* ScNbSi (Pnma, No. 62): r²SCAN density 5.01 g/cm³, energy above competing phases 56 meV/atom, cohesive energy 5.68 eV/atom, states at Fermi level 0.72 per eV per atom